At the PET-OMat-S (machine-learned potential) level, AcCsTe<sub>2</sub> [#166] shows an E<sub>form</sub> of -1.52 eV/atom.
According to PET-OMat-S (machine-learned potential), Ca<sub>3</sub>Sn [#176] has an E<sub>form</sub> of -0.46 eV/atom.